Computed values

* orthorhombic GaSnNbO6 in Pna21: HSE06 calculated smallest direct band-gap energy Eg,dir 4.88 eV, calculated density 6.32 g cm⁻³, energy above the convex hull of competing phases 40 meV/atom
* SrIr2O6 in P-31m, (10-11) surface: r2SCAN ionization potential 5.30 eV
* hexagonal La3Bi2Te3 in P63/mcm: r²SCAN+rVV10 G 13 GPa, Young's modulus 37 GPa
* rhombohedral LaNdRhIrO6 in R3: HSE06 (remark: 4f levels left out) calculated band gap 2.42 eV